Compound & Space group & System & Method & Remark & Result \\
\hline
h-BN & P63/mmc & Zn on B's site & HSE06 & the host's gap may be too narrow; not checked against measurements & acceptor level (0/-) above E$_{v}$ 1.92 eV; acceptor level (0/-) below E$_{c}$ 3.60 eV \\
surface reaction TaCl$_{5}$* + AlI$_{2}$* ⟶ TaCl$_{4}$* + AlClI$_{2}$* on the Al-terminated Al$_{3}$Ta(110) slab & - & - & harmonic transition-state theory on r²SCAN+rVV10//rev-vdW-DF2 & the same calculation in rev-vdW-DF2 missed its lab check on barriers; the program warned about an electronic state & log10(k$_{rev}$/s⁻¹) at 300 °C, per site at unit coverages 0.2 \\
single Mg atom on suspended single-layer 1T-PtSe$_{2}$ with one V_Se in the top face & - & where it lands from below & r²SCAN+rVV10 & - & Bader partial charge of magnesium 1.61 e; Hirshfeld magnetic moment of Mg 0.00 μB; total magnetisation 0 μB; closest Mg–Se distance 2.45 Å; closest Mg–Pt distance 2.50 Å \\
diffusion of the Si vacancy in bulk Pnma NiSi & - & - & rev-vdW-DF2 & the same calculation in r2SCAN missed its lab check & diffusion barrier 0.93 eV \\